Simulation summary

amorphous HfO2 with 6.7 OH per nm², reaction O-H* + Mo(NtBu)2(NMe2)2 → O-Mo(NtBu)2(NMe2)* + HNMe2 (Mo(NtBu)2(NMe2)2 = bis(tert-butylimido)bis(dimethylamido)molybdenum), 2.39 nm² cell, gas at 10 Pa by transition-state theory on ωB97M-V//r²SCAN+rVV10 (remark: r2SCAN+rVV10 missed its lab check on sticking probabilities; one patch of a glass that a learned potential made) => lg(r$_{net}$ / s⁻¹) per site, competing pathways excluded, T = 150 °C 4.2, lg(r$_{net}$ / s⁻¹) per site, competing pathways excluded, T = 250 °C 4.1, lg(r$_{net}$ / s⁻¹) per site, competing pathways excluded, T = 350 °C 4.1, lg(r$_{net}$ / s⁻¹) per site, competing pathways excluded, T = 450 °C 3.6